alpha-quartz silica, Ga_Si–S_O, charge +1; r2SCAN; q_Bader(O) for one atom 1.9 Å from the defect center: -1.33 e; avg. Bader charge (2 O sites, 2.2 Å from defect center): -1.45 e; q_Bader(Si) for one atom 2.8 Å from the defect center: 3.13 e; q_Bader(O) for one atom 3.0 Å from the defect center: -1.58 e; q_Bader(O) for one atom 3.1 Å from the defect center: -1.62 e; avg. Bader charge (2 Si sites, 3.2 Å from defect center): 3.25 e